DFT results

harmonic transition-state theory on optB88-vdW//rev-vdW-DF2 gives Ru(acac)3* ⟶ Ru(CH3C(O)CHC(CH2)O)(acac)2* + H* over Ru(10-15) at a precoverage of 10.6 B nm⁻² (1.69 nm² cell, acac: acetylacetonate) (remark: the same calculation in rev-vdW-DF2 missed its lab check on clean surfaces' barriers; the surface itself rearranges; the search may have missed a lower arrangement of the layer; may be too fast, as any rise to the separated fragments isn't counted) a log10 of the reaction probability per collision from the gas (300 °C) of 0.0.
harmonic transition-state theory on RPBE//rev-vdW-DF2 gives the reaction chd* → cyclo[CH2CHCHCHCHCH]* + H* on Mo(110) precovered with 10.7 F per nm² (1.12 nm² cell, chd: 1,3-cyclohexadiene) (remark: the layer has a lower arrangement that the search missed; the layer rearranges into a higher form than its reference, and a lower one may exist; any barrier to entering the layer is left out; may be too fast, as any rise to the separated fragments isn't counted) a log10 of the reaction probability per collision from the gas (300 °C, if the layer doesn't block it) of -5.9.